Computed values

At the PBE0@PBE level, Al₅InAs₃P₃ (P1) (+2.4% uniaxial strain parallel to [100]) shows a theoretical smallest direct gap of 2.953 eV.

At the PBE+D3(BJ) level, an ultrathin sheet of InScS₃ (indium scandium sulfide) shows an electron affinity of 5.77 eV.

At the r²SCAN level, LiHgSi₁₂ (lithium mercury silicide) (P6/mmm) (remark: without LO-TO splitting) shows a highest zone-center phonon of 584 cm-1.

At the PBE0+D3(BJ)-ATM level, ordered YSc₀.₅In₀.₅N₂ (Cm) (-1% biaxial strain parallel to (001)) shows a theoretical band gap of 2.72 eV.

According to PBE, α-CaAlF5 (C2/c) (+3% shear strain between [001] and [010]) has an electron effective mass of 0.57 m_e.

According to PET-OMAD-S (machine-learned potential), B11 ZrAg (P4/nmm) (-0.5% biaxial strain in the (100) plane) has an energy relative to the unstrained cell of 0.215 meV/atom and a mean in-plane stress, positive in tension of -0.424 GPa.

At the PBE level, ordered Ba₀.₅Sr₀.₅TiO₃ (P4/mmm) (remark: doubtful) shows a formation energy of -3.11 eV/atom.

At the r²SCAN+rVV10 level, ordered In₀.₅Al₀.₅As (P4/mmm) shows a volume of 20.6 Å³/atom.

At the r²SCAN level, Ba₂ZrSnO₆ (barium zirconium tin oxide) (P4/mmm) shows a density of 6.649 g/cm³, a mean distance to the nearest neighbour of 2.250 Å, a lattice constant a of 5.884 Å, a lattice constant c of 4.189 Å and a mean distance from the Zr site to its 6 nearest neighbours of 2.094 Å.

At the PBEsol level, ordered W₀.₅Mo₀.₅O₃ (P4cc) shows a formation energy of -2.11 eV/atom.

At the GFN1-xTB (tight binding) level, Ga5P3As2 (R3m) (-2.25% biaxial strain in the (0001) plane) shows an energy relative to the unstrained cell of 10.73 meV/atom and a mean in-plane stress, positive in tension of -3.452 GPa.

At the PET-OMAD-S+D3(BJ) (machine-learned potential) level, YScO₃ (yttrium scandium oxide) (P2/m) (+1% biaxial strain parallel to (001)) shows a volume of 12.0 Å³/atom.

According to PET-OMAD-S+D3(BJ) (machine-learned potential), MgZn3O4 (P3m1) (+1.2% biaxial strain in the (0001) plane) has a volume of 11.7 Å³/atom.

At the PBEsol level, Nb₈C₃N₅ (Amm2) shows a longest distance from Nb to its first shell of neighbours of 2.256 Å.

According to PBE+D3(BJ), ordered WNbSe₃.₅Te₀.₅ (Pm) has a density of states within about 0.4 eV of the Fermi level of 0.471 states/eV per atom.

According to PBE+D3(BJ), ZnGeN₂ (P6̄m2) (at 0.5 gigapascals) (remark: doubtful) has a lattice constant c of 5.339 Å.